| Compound | Space group | System | Functional | Remark | Result |
|---|---|---|---|---|---|
| Ir11Ni | P-6m2 | +2.4% uniaxial strain along [1-100], other dimensions held | SevenNet-l3i5 (machine-learned potential) | - | total energy per atom referenced to zero strain 11.42 meV/atom; applied uniaxial stress (σ > 0 for tension) 10.27 GPa |
| WMoS2Te2 | P3m1 | +1.6% uniaxial strain along [1-100], other dimensions held | rev-vdW-DF2 | - | total energy per atom referenced to zero strain 2.684 meV/atom; applied uniaxial stress (σ > 0 for tension) 2.614 GPa |
| monoclinic RuNi$_{3}$Ge$_{4}$ | Pm, No. 6 | +2.4% [001] uniaxial strain | SevenNet-0 (machine-learned potential) | doubtful: it relaxed to a cell whose proportions differ from the given one's by over 8% | total energy per atom referenced to zero strain 0.813 meV/atom; applied uniaxial stress (σ > 0 for tension) 0.848 GPa |
| cubic Li$_{3}$Hg | Fm-3m, No. 225 | +1.6% (110) biaxial strain, out-of-plane dimension fixed | MACE-MPA-0 (machine-learned potential) | - | total energy per atom referenced to zero strain 1.529 meV/atom; half-trace of the in-plane stress tensor (compression negative) 0.840 GPa |
| tetragonal Cd$_{3}$BN$_{3}$ | P4/mmm, No. 123 | +2% [100] uniaxial strain | SevenNet-l3i5 (machine-learned potential) | - | total energy per atom referenced to zero strain 1.865 meV/atom; applied uniaxial stress (σ > 0 for tension) 2.135 GPa |
| Sn2Ge2SSe7 | Cm | +3% uniaxial strain along [001] | PBE+D3(BJ) | - | total energy per atom referenced to zero strain 6.210 meV/atom; applied uniaxial stress (σ > 0 for tension) 2.760 GPa |
| monoclinic In$_{2}$Ga$_{8}$As$_{5}$Sb$_{5}$ | Cm, No. 8 | +1% (001) biaxial strain | GGA-PBEsol | doubtful | total energy per atom referenced to zero strain 1.515 meV/atom |
| rhombohedral ScInN$_{2}$ | R-3m, No. 166 | -1.2% (0001) biaxial strain | WC | - | total energy per atom referenced to zero strain 4.782 meV/atom; half-trace of the in-plane stress tensor (compression negative) -5.463 GPa |
| tetragonal Ba$_{2}$MnVSb$_{4}$ | I-4m2, No. 119 | -1.5% (001) biaxial strain | MACE-MPA-0 (machine-learned potential) | not the ground state | total energy per atom referenced to zero strain 2.705 meV/atom; half-trace of the in-plane stress tensor (compression negative) -0.959 GPa |
| trigonal CrCuSeTe | P3m1, No. 156 | under uniaxial strain of +1.6% in the [0001] direction, other dimensions fixed | MACE-MPA-0 (machine-learned potential) | - | total energy per atom referenced to zero strain 1.368 meV/atom; applied uniaxial stress (σ > 0 for tension) 1.317 GPa |
| rhombohedral ScIn$_{2}$AlO$_{6}$ | R3, No. 146 | under uniaxial strain of +2% in the [0001] direction, other dimensions fixed | MACE-MPA-0 (machine-learned potential) | - | total energy per atom referenced to zero strain 3.488 meV/atom; applied uniaxial stress (σ > 0 for tension) 4.806 GPa |
| Co3Ag2Cu | P3m1 | +0.8% biaxial strain in the (0001) plane | EAM (force field) | - | total energy per atom referenced to zero strain 1.267 meV/atom; half-trace of the in-plane stress tensor (compression negative) 1.854 GPa |
| ZnCdTe2 | P-4m2 | +2.4% biaxial strain in the (001) plane | PET-OMat-S (machine-learned potential) | - | total energy per atom referenced to zero strain 4.994 meV/atom; half-trace of the in-plane stress tensor (compression negative) 1.002 GPa |
| trigonal In$_{2}$Ga$_{2}$SSe$_{3}$ | P3m1, No. 156 | +2% (0001) biaxial strain | PBE+D4 | - | total energy per atom referenced to zero strain 5.018 meV/atom; half-trace of the in-plane stress tensor (compression negative) 1.635 GPa |
| cubic BaTaO$_{3}$ | Pm-3m, No. 221 | -2% (111) biaxial strain | MACE-MPA-0 (machine-learned potential) | - | total energy per atom referenced to zero strain 8.559 meV/atom; half-trace of the in-plane stress tensor (compression negative) -5.011 GPa |
| Sb2FeGaO6 | R3 | -2% biaxial strain in the (0001) plane | PET-OMat-S (machine-learned potential) | - | total energy per atom referenced to zero strain 8.157 meV/atom; half-trace of the in-plane stress tensor (compression negative) -5.123 GPa |